First-principles data

tetragonal SnAu2Mg (space group P4/mmm, #123) was studied in r²SCAN, where its cell volume per atom equals 19.3 Å³/atom.
Within HSEsol+SOC, SnSi5As8 (space group Pm) is found to have a computed band gap of 0.00 eV.
Within LDA, trigonal GaB2As2Sb (space group P3m1, #156) is found to have a cell volume per atom of 17.5 Å³/atom.
monoclinic Sb2O2S (space group P2_1/m, #11) was studied in rVV10, where its formation energy equals -0.98 eV/atom.